Simulation summary

According to DFT-r2SCAN, Sn2Tl2Al2La3 [Cm] has a Tl–neighbour distance averaged over the 6 closest atoms of 3.033 Å and an Al–neighbour distance averaged over the 6 closest atoms of 3.001 Å.